[a mean-field microkinetic model on r²SCAN+rVV10//rev-vdW-DF2 (worse than guessing on published processes)] thermal ALD of Pt on Pt(111) from Pt(CH3)2(cod), then NH3, doses: 10 Pa for 2 s then 100 Pa for 10 s, with 5 s purges, cod: 1,5-cyclooctadiene (remark: this model missed its lab check; the precursor already loosens a ligand as it lands; the model has no sink for the precursor's carbon, so any that stays limits growth; self-limited growth): net GPC (Pt, 400 °C) = 2.7 atoms/nm²